crystal, symmetry, system, functional, remark, result, experiment
ordered ScSe0.5S0.5, R3m, -, DFT (r2SCAN), -, formation energy -1.98 eV per atom, -
KLiBaZnF6, F-43m, -, the RPA on formation and cohesion (on r2SCAN's orbitals), -, formation energy by the RPA -3.282 eV per atom, -
ScHf5N5, C2/m, -, DFT (r2SCAN), -, shear modulus 142.6 GPa; Young's modulus 357 GPa, -
BaP3, P2_1/c, -, DFT (r2SCAN), -, net magnetic moment 0.00 μB per atom, -
Co2Ni6Cu3, R-3m, -, "PBEsol+DMFT at 600 K with a fixed double counting, paramagnetic", -, "paramagnet's gap by DMFT 0.0 eV; mass enhancement by DMFT 2.14; electronic heat capacity coefficient γ by DMFT, per formula unit 107.2 mJ/(mol K²); largest instantaneous local moment along one axis by DMFT 1.69 μB; paramagnet's largest lasting local moment along one axis by DMFT 1.01 μB", -
Ni2V4O9, Cc, (11-2) surface plane, DFT (r2SCAN), -, surface energy 1.31 J/m², -
KY2CuS4, Cmcm, -, derived from DFT (r2SCAN), -, band gap of the r2SCAN run from which G0W0 starts 1.19 eV, -
AgCdGaS3, Cm, -, r2SCAN+rVV10, -, shear modulus 16 GPa; Young's modulus 45 GPa, -
Ge3Se4, P212121, start: HSE06, derived from G₀W₀@HSE06, -, widening of HSE06's gap by G0W0 0.26 eV, -
Sr2NiRh2, Cmce, (010) surface plane, DFT (r2SCAN), -, work function 2.53 eV, -
Cu5Cr2O10, P-1, -, a test of r2SCAN+U's magnetic order (no splitting calculated), not an altermagnet, mean altermagnetic splitting in HSE06 0.000 eV, -
SrLaFeO4, I4mm, -, r2SCAN+U, -, density 6.04 g/cm³; energy above competing phases 11 meV/atom, -
Mn3WO6, R-3, -, r2SCAN+U+rVV10, the magnetic order is undecided, net magnetic moment 0.00 μB per atom, -
Ge2MoO6, C2/c, -, spin-polarised G₀W₀@HSE06, -, margin from the conduction edge up to the lowest empty d level by G0W0 from HSE06 0.00 eV, -
Mg3NiO4, Pm-3m, -, hybrid DFT (HSE06), -, largest atomic moment 1.67 μB; magnetisation 0.00 T; lead of parallel spins over the best other order -135 meV per magnetic atom, -
Mg2NbN3, C2/c, -, DFT (r2SCAN), -, volume 12.2 Å³ per atom, -
anti-Ruddlesden-Popper Ca4Sb2O, I4/mmm, -, DFT (r2SCAN), -, net magnetic moment 0.00 μB per atom, -
L12 Ni3Si, -, -, DFT (r2SCAN), -, shear modulus 117 GPa; Young's modulus 302 GPa, Young's modulus 139.3 GPa
K2Pb2Se3, C2/c, (20-1) surface plane, r2SCAN+rVV10, -, ionization potential 4.51 eV, -
Cd2MnTe3, I-4m2, -, DFT (r2SCAN), -, bulk modulus 40 GPa, -
PON9, P2_1/c, (111) surface plane, r2SCAN+rVV10, -, surface energy 0.15 J/m², -
ordered Ba0.5Sr0.5MoO3, Fm-3m, (211) surface plane, DFT (r2SCAN), -, surface energy 1.44 J/m², -
Ga2Ti7O6, C2/m, -, the RPA on the bulk modulus (on r2SCAN's orbitals), -, bulk modulus by the RPA 173 GPa, -
SrAlIO6, P-31c, -, hybrid DFT (HSE06), -, computed least direct gap 5.06 eV, -
Ti2Si, I4/mcm, (211) surface plane, DFT (r2SCAN), -, work function 4.21 eV, -
K2SeBr6, Fm-3m, -, r2SCAN+rVV10, -, shear modulus 10 GPa; Young's modulus 24 GPa, -
Ba4FeNbO8, P21/c, (102) surface, DFT (r2SCAN), perhaps lowered by a distortion, surface energy 0.61 J/m², -
NdZnAsO, P4/nmm, (102) surface, DFT (r2SCAN), 4f levels left out, ionization potential 3.86 eV, -
LiVF5·H2O, C2, -, r2SCAN+U, -, computed band gap 1.47 eV, -
CaCr4C4, I4/m, (310) surface plane, DFT (r2SCAN), -, surface energy 1.94 J/m², -
CeY4S7, Cm, -, DFT (r2SCAN), -, shear modulus 36.2 GPa; Young's modulus 94 GPa, -
2H delafossite CuAlO2, -, -, r2SCAN+U+rVV10, -, density 5.16 g/cm³; energy above competing phases -44 meV/atom, "CuAlO2 (rhombohedral, R-3m): density 5.104 g/cm³ (X-ray)"